α-Al2O3, Zn_Al–C_Al pair
functional: r2SCAN
metastable transition level above valence band (-4/-5): 6.37 eV

V2Y2O7 [No. 2], (010) face, outermost layer O, subsurface O and YV, from the bulk band edges
functional: HSE06
electron affinity: 2.77 eV

CuHPO4 [No. 148], (02-21) face, outermost layer O (out of CuO), subsurface H, 3 O, P, Cu (out of CuO), O, O, HPO, CuO, Cu, HPO, O, 2 O, 2 O, O, HPO, Cu, CuO, HPO, O, O and CuO
functional: r2SCAN
empty surface states below conduction bottom: 0.45 eV
tensile surface stress averaged over directions: 0.1 N/m

K2LiInAs2 [Cmce], In on Li's site, in the growth that favours it most
functional: r²SCAN+rVV10 with HSE06 band edges
remark: further charges may be stable
formation energy with Fermi level in mid gap: 0.74 eV

CdSO4·H2O [P21/c], C on O's site, site 4e at 0.11 0.74 0.61
functional: r²SCAN with HSE06 band edges
unpaired electrons (charge +2): 0.00
unpaired electrons (charge +1): 1
unpaired electrons (charge 0): 0.00
unpaired electrons (charge -1): 1
unpaired electrons (charge -2): 0.00

InBiTeS2 [No. 11], point defect V_In, growth conditions giving the lowest defect formation energy
functional: r²SCAN+rVV10 with HSE06 band edges
remark: further charges may be stable
formation energy with Fermi level at valence band top (charge +3): -0.55 eV
formation energy with Fermi level at valence band top (charge +2): 0.02 eV
formation energy with Fermi level at valence band top (charge +1): 0.20 eV
formation energy with Fermi level at valence band top (charge -1): 1.47 eV
formation energy with Fermi level at valence band top (charge -2): 3.09 eV
formation energy with Fermi level at valence band top (charge -3): 3.69 eV

Re6Se7I4 [No. 161], point defect V_Se, Wyck. 18b, frac. coords. 0.07 0.37 0.17
functional: r²SCAN+rVV10 with HSE06 band edges
transition level above valence band (+1/0): 0.28 eV
transition level below conduction band (+1/0): 2.21 eV
transition level above valence band (0/-1): 2.14 eV
transition level below conduction band (0/-1): 0.35 eV

LaCuPdSi2 [I4/mmm], random alloy
functional: r2SCAN
formation energy: -0.79 eV/atom

InBa3Se4Br [No. 140], point defect V_Br, growth conditions giving the lowest defect formation energy
functional: r²SCAN+rVV10 with HSE06 band edges
formation energy with Fermi level in mid gap: 0.67 eV

cubic Y2O3 [No. 206], Zr_Y–Hf_Y pair
functional: PBE0
binding energy (positive if they attract) (Hf_Y(+1) + Zr_Y(+1) → Hf_Y–Zr_Y(+2)): -0.30 eV
binding energy (positive if they attract) (Hf_Y(+1) + Zr_Y(0) → Hf_Y–Zr_Y(+1)): 0.01 eV
binding energy (positive if they attract) (Hf_Y(0) + Zr_Y(0) → Hf_Y–Zr_Y(0)): 0.26 eV
binding energy (positive if they attract) (Hf_Y(0) + Zr_Y(-1) → Hf_Y–Zr_Y(-1)): 0.14 eV

AlPtHf [No. 189], (0001) face, outermost layer Pt2Al3, subsurface Hf3Pt
functional: r2SCAN
work function: 4.83 eV

CuAu-ordered GaAs0.5P0.5 [No. 115], (001) face, outermost layer a half layer of Ga, subsurface P, from the bulk band edges
functional: r2SCAN
ionization energy: 4.98 eV